GaAl3P4 (space group P3m1), (11-20) surface / r²SCAN / valence band maximum below the vacuum level 5.88 eV
ScSeCl (space group Pmmn), (001) surface / r²SCAN+D4 / valence band maximum below the vacuum level 6.34 eV
monoclinic ordered Cs0.5Na0.5Ge0.5Si2.5As3(001) surface (space group P2_1/m) / r²SCAN / valence band maximum below the vacuum level 3.06 eV
monoclinic Cu3O4(100) surface (space group C2/m) / r²SCAN+U+rVV10 / valence band maximum below the vacuum level 7.04 eV
Bi2O3 (space group P21212), (010) surface / r²SCAN / valence band maximum below the vacuum level 5.23 eV
bridgmanite (MgSiO3) (space group Pnma), (001) surface plane / r²SCAN / valence band maximum below the vacuum level 6.82 eV
CuZn2GaTe4 (space group P2221), (210) surface / r²SCAN / valence band maximum below the vacuum level 4.95 eV
SrAg2SiS4 (space group I222), (100) surface / r²SCAN+rVV10 / valence band maximum below the vacuum level 5.25 eV
tetragonal Mg2Be8C5(001) surface (space group I4/mmm) / r²SCAN / valence band maximum below the vacuum level 2.20 eV
trigonal SbSeBr(0001) surface (space group P321) / r²SCAN+D4 / valence band maximum below the vacuum level 6.18 eV
triclinic Cd2B2O5(10-2) surface (space group P-1) / r²SCAN / valence band maximum below the vacuum level 6.20 eV
BiInTeO6 (space group P312), (0001) surface / r²SCAN+rVV10 / valence band maximum below the vacuum level 5.79 eV
BiAsO4 (space group I41/a), (101) surface / r²SCAN / valence band maximum below the vacuum level 6.61 eV
rhombohedral BaSiF6(11-20) surface (space group R-3m) / r²SCAN / valence band maximum below the vacuum level 9.11 eV
Ba2BiNbO6 (space group R-3), (11-20) surface / r²SCAN / valence band maximum below the vacuum level 5.65 eV
triclinic Sn7Nb12O44(010) surface (space group P-1) / r²SCAN / valence band maximum below the vacuum level 8.12 eV
monoclinic La2Zn3Cl12(010) surface (space group C2/c) / r²SCAN+rVV10 / valence band maximum below the vacuum level 7.53 eV
Mg2SeS3 (space group P21), (001) surface / r²SCAN+rVV10 / valence band maximum below the vacuum level 5.83 eV
orthorhombic Rb2SnP2(010) surface (space group Ibam) / r²SCAN / valence band maximum below the vacuum level 2.84 eV
monoclinic YHf2O5Cl(100) surface (space group P2_1/c) / r²SCAN+rVV10 / valence band maximum below the vacuum level 6.65 eV
MgMoO4 (space group P-1), (01-1) surface / r²SCAN+rVV10 / valence band maximum below the vacuum level 7.24 eV
orthorhombic Sr(HF2)2(110) surface (space group Fddd) / r²SCAN / valence band maximum below the vacuum level 9.56 eV
cubic SmN(100) surface (space group Fm-3m) / r²SCAN (remark: 4f levels left out) / valence band maximum below the vacuum level 3.18 eV
Li2TeS3 (space group P21/c), (100) surface / r²SCAN / valence band maximum below the vacuum level 5.69 eV
Zn2I3Br (space group Cmc21), (010) surface / r²SCAN / valence band maximum below the vacuum level 6.31 eV
hexagonal LiBaP(10-11) surface (space group P6_3/mmc) / r²SCAN / valence band maximum below the vacuum level 2.58 eV
K2ZnSiSe4 (space group I-42m), (110) surface / r²SCAN / valence band maximum below the vacuum level 3.50 eV
monoclinic CaCu5V2O12(100) surface (space group P2_1/m) / r²SCAN / valence band maximum below the vacuum level 6.29 eV
monoclinic BeAl2SnN4(010) surface (space group Cm) / r²SCAN / valence band maximum below the vacuum level 4.90 eV
tetragonal Cs3ZnBr5(100) surface (space group I4/mcm) / r²SCAN / valence band maximum below the vacuum level 5.78 eV
orthorhombic MgNb2O6(010) surface (space group Pbcn) / r²SCAN / valence band maximum below the vacuum level 7.78 eV
chalcopyrite ZnSnN2 (space group I-42d), (110) surface / r²SCAN / valence band maximum below the vacuum level 5.52 eV